## SbSI (antimony sulphoiodide) [Pnma], Bi substitutional on Sb, 1 in 8
HSE06@PBE results
calculated widest gap near the Fermi level: 2.238 eV
calculated gap between filled and empty levels: 2.238 eV
experimental value: undoped SbSI (paraelectric, Pnma): optical gap = 1.95 eV (300 K, optical absorption edge)

## MgCdF4 [Cmmm], under +1.5% of biaxial strain in the (010) plane ({110} on the underlying tetragonal axes)
HSE06@PBE results
calculated widest gap near the Fermi level: 6.181 eV
calculated gap between filled and empty levels: 6.181 eV